1. Ru3NiSi4 (space group R3): rMS-RPBEl calculated band-gap energy 0.00 eV
2. In3BP4 (space group R-3m), at 6 GPa: HSE calculated band-gap energy 0.00 eV
3. S (space group No. 154), at 1.5 GPa: GLLB-SC calculated band-gap energy 3.34 eV; vs measured: S (orthorhombic, Fddd) at ambient pressure: band gap = 2.6 eV
4. 2H-YCuO2 (space group P63/mmc), -4.5% biaxial strain in the (0001) plane: evGW0@r2SCAN calculated band-gap energy 4.05 eV; vs measured: unstrained YCuO2 (phase not stated): optical gap = 3.5 eV